Within SOGGA, Bi1 La2 S1 (No. 166) (remark: doubtful: it includes the strain energy of another functional's geometry) is found to have a heat of formation of -1.54 eV/atom.

Within LDA, Ir1 Pt1 Ti1 (No. 194) (remark: doubtful: it includes the strain energy of another functional's geometry) is found to have a heat of formation of -0.78 eV/atom.

Within r²SCAN, Cu4 La1 O8 Y1 (No. 82) is found to have a heat of formation of -1.91 eV/atom.

AuCu4 (Immm) was studied in GGA-PBEsol, where its heat of formation equals -0.01 eV/atom.

Within BEEF-vdW, ordered In₀.₂Ga₀.₈As₀.₂Sb₀.₈ (No. 44) (remark: doubtful: it includes the strain energy of another functional's geometry) is found to have a heat of formation of -0.16 eV/atom.

C2 Ge3 (No. 44) was studied in PET-OMat-S (machine-learned potential), where its heat of formation equals 0.47 eV/atom.

Within PET-OMAD-S (machine-learned potential), Al2 Nb1 Ta2 W3 (No. 5) is found to have a heat of formation of -0.10 eV/atom.

VNi (P4/mmm) was studied in HSE06 (remark: doubtful: it includes the strain energy of another functional's geometry), where its heat of formation equals -0.11 eV/atom.

La2 Pd2 Sn1 Zn1 (No. 26) was studied in HSE06, where its heat of formation equals -0.93 eV/atom.

Within PET-OMat-S (machine-learned potential), Co1 Ir1 Pd1 Y4 (No. 10) is found to have a heat of formation of -0.57 eV/atom.

Ga1 Ni2 Si1 (No. 123) was studied in GGA-PBEsol, where its heat of formation equals -0.46 eV/atom.

Ca2 Ir2 La1 Y1 Zn2 (No. 5) was studied in r²SCAN, where its heat of formation equals -0.54 eV/atom.